Calculated properties

compound & symmetry & functional & worst-axis resistivity scaling figure of merit ρ_0 × λ [×10⁻¹⁶ Ω m²] \\
\hline
Ag2 La1 & Imma & r2SCAN & 19.0 \\
Al2 Pt5 Sr1 & Immm & r2SCAN & 25.8 \\